compound & symmetry & case & functional & remark & maximum host-atom displacement [angstrom] \\
\hline
α-cristobalite SiO2 & - & neutral vacancy on the O sublattice, 24-atom cell & PBEsol & doubtful & 1.012 \\
Ca6N2SbAs & Fm-3m & neutral O interstitial, 30-atom cell & PBE & - & 0.397 \\
VNbO4 & Imm2 & neutral O self-interstitial, 24-atom cell & PBEsol & - & 0.421 \\
Pb2HfTiO6 & P4mm & neutral O interstitial, 30-atom cell & PBE & - & 0.749 \\
Hf2ZrTiO8 & Cmm2 & neutral Li interstitial, 24-atom cell & PBE & - & 0.163 \\
Cu3PS4 & Pmn2_1 & neutral P self-interstitial, 32-atom cell & PBE & - & 0.988 \\
ZrCuSiP & P4/nmm & neutral P self-interstitial, 32-atom cell & PBEsol & - & 2.055 \\
zinc blende ZnS & - & neutral O interstitial defect, 32-atom cell & PBEsol & - & 0.602 \\
SnPtS3Se & P3m1 & neutral H interstitial defect, under -0.8% of biaxial strain in the (0001) plane (on the ordered crystal's own axes), 24-atom cell & PBE+D3(BJ) & - & 0.142 \\
HfZr2TiO8 & I-4 & neutral Cu interstitial, 24-atom cell & PBE & - & 0.267 \\
Sc4InN5 & Immm & neutral N self-interstitial, 30-atom cell & PBE & - & 0.634 \\
Se & P3_121 & neutral C interstitial defect, 27-atom cell & PBE+D3(BJ) & - & 1.077 \\
Ge3Si13 & Cm & neutral H interstitial defect, 32-atom cell & PBEsol & - & 0.532 \\
Cd2SeTe & P1 & neutral O interstitial defect, 24-atom cell & PBEsol & - & 0.844 \\
filled skutterudite LaFe4Sb12 & - & neutral Fe antisite on the Sb site, 34-atom cell & PBE & - & 0.237 \\
Ca6MnN5 & P63/mcm & neutral F interstitial, 24-atom cell & PBEsol & - & 0.437 \\
Pd3Ru & P6_3/mmc & neutral B interstitial defect, 24-atom cell & PBEsol & - & 0.135 \\
GeBiSbTe4 & R3m & neutral Ge self-interstitial, 28-atom cell & rev-vdW-DF2 & - & 0.375 \\
Ru & Fm-3m & neutral Ru interstitial, 27-atom cell & PBEsol & - & 1.045 \\
In5AlAs6 & Cm & neutral Al self-interstitial, 36-atom cell & PBEsol & - & 0.115 \\
WO3 & Cmcm & neutral H interstitial defect, 32-atom cell & r²SCAN & - & 0.012 \\
Hf2TiC3 & I4/mmm & neutral C interstitial, 30-atom cell & PBEsol & - & 0.353 \\
MoN & P3m1 & neutral O interstitial, 36-atom cell & PBEsol & - & 0.620 \\
Ga2CS & P3m1 & neutral vacancy on the Ga sublattice (4-fold site), under +2% of biaxial strain in the (0001) plane (on the ordered crystal's own axes), 36-atom cell & PBE & - & 0.289 \\